otherwise H-saturated Si(001)(2×1) containing rebonded SB steps, reaction PH2C(CH3)3(g) → PHC(CH3)3* + H* (dissociative adsorption) at two neighbouring rebonded atoms at a step's foot (bare Si and bare Si), 4.73 nm² cell by transition-state theory on rev-vdW-DF2//r2SCAN+rVV10 (remark: r2SCAN+rVV10 missed its lab check on barriers) → lg(k/s⁻¹), adsorbed state → TS, at 400 °C 12.0, lg(k/s⁻¹), adsorbed state → TS, at 600 °C 12.2, lg(k/s⁻¹), adsorbed state → TS, at 800 °C 12.3, lg(k/s⁻¹), adsorbed state → TS, at 1000 °C 12.5
otherwise H-saturated Si(001)(2×1), reaction SiH4(g) → SiH3* + H* (dissociative adsorption; SiH3 goes to the Ge atom and H to the Si atom) at the two atoms of one dimer (bare Si and bare Ge), 2.36 nm² cell by transition-state theory on HSE06-D3(BJ)//r2SCAN+rVV10 (remark: r2SCAN+rVV10 missed its lab check on barriers) → lg(k/s⁻¹), adsorbed state → TS, at 800 °C 10.7, lg(k/s⁻¹), adsorbed state → TS, at 1000 °C 11.0
amorphous SiO2 with 4.1×10¹⁴ OH/cm², reaction O-SiH(NMe2)2* → O-SiH(NMeCH2)* + HNMe2 (hydrogen transfer between ligands; following O-H* + SiH(NMe2)3 → O-SiH(NMe2)2* + HNMe2; the grafted Si is bonded to one O of the surface), 1.45 nm² cell by transition-state theory on RPBE//r2SCAN+rVV10 (remark: not checked against measurements; one patch of a glass that a learned potential made; the products lie above the transition state) → log10 k (k in s⁻¹) at 100 °C -17.0, log10 k (k in s⁻¹) at 200 °C -10.6, log10 k (k in s⁻¹) at 300 °C -6.4, log10 k (k in s⁻¹) at 400 °C -3.4
(0001) surface of β-Si3N4 covered by 6.0 NH2 and 6.0 NH per nm², reaction N-H* + WF6 → N-WF5* + HF (first ligand exchange), 1.50 nm² cell by transition-state theory on HSE06-D3(BJ)//r2SCAN+rVV10 (remark: r2SCAN+rVV10 missed its lab check on barriers; other bonds change too) → lg(k/s⁻¹), adsorbed state → TS, at 400 °C 6.0
Mo(110) with 8.0 F per nm² on its terrace, etch step *MoOF3 + *F → MoOF4(g) (the Mo is an adatom, and takes F from the terrace), 1.12 nm² cell by transition-state theory on RPBE//r2SCAN+rVV10 (remark: not checked against measurements; a higher saddle may lie on the way; the products lie above the transition state; the reference surface isn't in its lowest form) → log10 k for crossing the barrier at 25 °C (k in s⁻¹) -4.8, log10 k for crossing the barrier at 250 °C (k in s⁻¹) 2.5, log10 k for crossing the barrier at 600 °C (k in s⁻¹) 6.4
H-terminated Si(001)-(2×1) apart from the reaction site, with one As atom in the nearest equivalent top-layer site not bonded to the reaction site, reaction Si2H6(g) → SiH3* + SiH3* (dissociative adsorption) at the two atoms of one dimer (bare Si and bare Si), no H on As, 2.36 nm² cell by transition-state theory on rev-vdW-DF2//r2SCAN+rVV10 (remark: r2SCAN+rVV10 missed its lab check on barriers) → lg(k/s⁻¹), adsorbed state → TS, at 800 °C 10.5, lg(k/s⁻¹), adsorbed state → TS, at 1000 °C 10.9
otherwise H-saturated Ge(110), reaction Si4H10(g) → Si2H5* + Si2H5* (dissociative adsorption) at two bonded surface atoms (bare Ge and bare Ge), 1.36 nm² cell by transition-state theory on r2SCAN+rVV10 (remark: this method missed its lab check on barriers) → lg(k/s⁻¹), adsorbed state → TS, at 300 °C 5.8, lg(k/s⁻¹), adsorbed state → TS, at 400 °C 6.8, lg(k/s⁻¹), adsorbed state → TS, at 500 °C 7.6